Q: What does DFT (r2SCAN) give for a Pt interstitial in α-GaN (net charge +2 e) (remark: such values missed their lab check, which had only other elements)?
A: The initial-state Ga 2p binding-energy shift from the perfect crystal (mean over 2 atoms 2.3 Å from the defect's centre) is 1.68 eV, the initial-state Ga 2p binding-energy shift from the perfect crystal (one atom 2.6 Å from the defect's centre) is 0.81 eV, the initial-state Ga 2p binding-energy shift from the perfect crystal (one atom 2.7 Å from the defect's centre) is 1.15 eV, the initial-state Ga 2p binding-energy shift from the perfect crystal (mean over 2 atoms 2.9 Å from the defect's centre) is 0.83 eV, the initial-state Ga 2p binding-energy shift from the perfect crystal (one atom 3.5 Å from the defect's centre) is 0.69 eV and the initial-state Ga 2p binding-energy shift from the perfect crystal (one atom 4.1 Å from the defect's centre) is 0.99 eV.

Task: estimate the DFT (r2SCAN) result for Si incorporated on the As sublattice next to a missing Ga atom in zinc-blende GaAs (F4̄3m, no. 216) (net charge -2 e) (remark: such values missed their lab check, which had only other elements; one k-point can split like atoms by about 0.3 eV).
Answer: initial-state Ga 2p binding-energy shift from the perfect crystal (mean over 3 atoms 3.0 Å from the defect's centre) -0.67 eV, initial-state Ga 2p binding-energy shift from the perfect crystal (mean over 3 atoms 4.1 Å from the defect's centre) -0.63 eV, initial-state Ga 2p binding-energy shift from the perfect crystal (mean over 2 atoms 4.2 Å from the defect's centre) -0.64 eV and initial-state Ga 2p binding-energy shift from the perfect crystal (mean over 3 atoms 4.9 Å from the defect's centre) -0.46 eV

Q: What does DFT (r2SCAN) give for a missing Ga atom in beta-Ga₂O₃ (C2/m, no. 12) (q = -3, 4-fold coordinated Ga site, host Ga–O bond lengths 1.84–1.87 Å) (remark: such values missed their lab check, which had only other elements)?
A: The initial-state Ga 2p binding-energy shift from the perfect crystal (one atom 0.0 Å from the defect's centre) is -1.88 eV, the initial-state Ga 2p binding-energy shift from the perfect crystal (mean over 4 atoms 2.8 Å from the defect's centre) is -1.15 eV and the initial-state Ga 2p binding-energy shift from the perfect crystal (mean over 3 atoms 3.4 Å from the defect's centre) is -1.01 eV.

Task: estimate the DFT (r2SCAN) result for Al incorporated on the Ga sublattice next to a missing O atom in InGaZnO₄ (indium gallium zinc oxide) (P2/m, no. 10) (host with row-type Ga–Zn order, defect in charge state 0 on the O site (neighbors: 2 Ga at 1.88–2.15 Å, 2 Zn at 1.97 Å)) (remark: such values missed their lab check, which had only other elements).
Answer: initial-state Ga 2p binding-energy shift from the perfect crystal (one atom 2.2 Å from the defect's centre) 0.18 eV, initial-state Zn 2p binding-energy shift from the perfect crystal (mean over 2 atoms 2.3 Å from the defect's centre) 0.84 eV and initial-state Ga 2p binding-energy shift from the perfect crystal (mean over 2 atoms 3.4 Å from the defect's centre) 0.11 eV